Crystal; System; Functional; Remark; Result
hydroxylated α-cristobalite SiO2(101) (single silanols, 4.9 OH/nm²); band of the O-H stretch of weakly hydrogen-bonded OH bonded to Si (one mode per cell) at the reacting site before the step O-SiMe3* + SiH(NMe2)3 → O-SiH(NMe2)2* + SiMe3(NMe2) (earlier: SiMe3(NMe2) binds at O-H and loses NMe2 as HNMe2), cell covering 1.6 square nanometres; rev-vdW-DF2; -; bond length averaged over the stretching bonds 0.981 Å
monoclinic hafnium(IV) oxide; substitutional Sc impurity at the Hf site complexed with a substitutional Sn impurity at the Hf site, charge 0, spin 1/2, about C1 symmetry, nucleus: O with 3 Hf at 2.04 to 2.19 Å, 2.69 Å from the atom with the most spin; DD-PBE0 on HSE06 geometries; the sign means little, as η is near 1; ¹⁷O CQ -1.53 MHz